DFT results

Q: What does rSCAN give for SrFe2P4O14 (P-1) (-3% biaxial strain in the (001) plane) (remark: not the ground state; doubtful)?
A: The mean electron mass is 7.76 m_e.

Task: estimate the AM05 result for Li3SbS4 (No. 217).
Answer: mean electron mass 1.01 m_e

Q: What does DFT-LDA give for GeC (P3m1) (-4.5% biaxial strain in the (0001) plane, other dimensions held)?
A: The mean electron mass is 0.61 m_e.

Q: What does DFT-LDA give for layered Li2MnO3 (C2/m) (-0.8% uniaxial strain along [010]) (remark: doubtful)?
A: The mean electron mass is 3.17 m_e.

Task: estimate the RPBE result for HfSnSi2O8 (Immm).
Answer: mean electron mass 0.30 m_e

Task: estimate the DFT-LDA result for alpha-Al2O3 (R-3c) (-1.2% biaxial strain in the (0001) plane).
Answer: mean electron mass 0.41 m_e

Q: What does DFT (PBE) give for Zn2GeSiN4 (No. 7) ((100) in-plane biaxial strain of -0.5%)?
A: The mean electron mass is 0.25 m_e.

Task: estimate the DFT (PBE) result for GeO2 (Cc) (-0.75% biaxial strain in the (001) plane).
Answer: mean electron mass 0.50 m_e